AM05 predicts that tetragonal Sc2FeCuCo4C2 (I4/mmm, no. 139) (at 8 GPa) has a volume per atom of 10.5 Å³/atom.
r²SCAN gives monoclinic BeCu2Br3Cl (Cm, no. 8) a static dielectric constant κ of 5.8.
PBEsol+D3 predicts that trigonal Ga2Al2P3Bi (P3m1, no. 156) (remark: doubtful: it includes the strain energy of another functional's geometry) has a ΔH_f of -0.27 eV per atom.
HSE06+BSE predicts that cubic RbTaF6 (Fm-3m, no. 225) (+2% [001] uniaxial strain, lateral dimensions fixed) has an electron–hole binding energy of the lowest direct excitonic state of 4.941 eV, a first bright exciton energy E_X of 5.117 eV and an index of refraction at 589 nm (excitons included) of 1.385.
PET-OMAD-S (machine-learned potential) predicts that tetragonal Al2GeTe (I-42d, no. 122) has a polycrystalline shear modulus in the Voigt-Reuss-Hill approximation of 26.15 GPa, an aggregate Young's modulus Y (VRH) of 67.18 GPa, an elastic constant C11 of 75.40 GPa, an elastic constant C12 of 41.17 GPa, an elastic constant C13 of 39.59 GPa and an elastic constant C33 of 76.07 GPa.
MACE-MPA-0 (machine-learned potential) gives delta-Al3Ni2 (P-3m1) (+1.5% shear strain between [0001] and [11-20]) (remark: without LO-TO splitting) a top zone-centre optical mode of 361 1/cm.
PET-OMat-S (machine-learned potential) gives monoclinic Ga3AlPSb3 (Cm, no. 8) (biaxially strained by -2% in the (010) plane) a lowest zone-center optical phonon frequency (negative if imaginary) of 42.38 1/cm.
GGA-PBEsol predicts that cubic Y3ScP4 (Pm-3m, no. 221) has a polycrystalline shear modulus in the Voigt-Reuss-Hill approximation of 63.03 GPa, an aggregate Young's modulus Y (VRH) of 154.4 GPa, a maximum zone-centre vibrational frequency of the computational cell of 308.7 1/cm, a ΔH_mix relative to ScP (Fm-3m) and YP (Fm-3m) of 36.34 meV atom⁻¹, a Hill-averaged Poisson ratio of 0.225 and a polycrystalline P-wave velocity of 6.432 km/s.
r²SCAN predicts that LT-TiPtGe (at 3 GPa) has a lowest zone-center optical phonon frequency (negative if imaginary) of 203.8 1/cm, an average lattice thermal conductivity at 300 K of 30.27 W/m-K and a directionally averaged lattice thermal conductivity at 300 K without isotope scattering of 31.27 W/m-K.
GGA-PBEsol gives tetragonal MnFeIr2 (I-4m2, no. 119) (remark: doubtful) a K_0 of 277 GPa.
SevenNet-0 (machine-learned potential) predicts that orthorhombic Ag2FeBr4 (Cmmm, no. 65) has a volume per atom of 27.4 Å³/atom.
r²SCAN predicts that monoclinic CsTlPdS2 (Cm, no. 8) has a volume per atom of 28.0 Å³/atom.